Simulation summary

Formula	System	Functional	Bond length Be-S (at the defect, 64-site cell, one k-point) [Å]
CuAu-I ordered In0.5Ga0.5As	beryllium substitutional on gallium paired with a sulfur substitutional on arsenic (Be_{Ga}–S_{As}), layer-by-layer In/Ga ordering on (001) in place of the nearly random real alloy, charge q = 0, Cs-symmetric	HSE06 at r2SCAN's lattice	2.321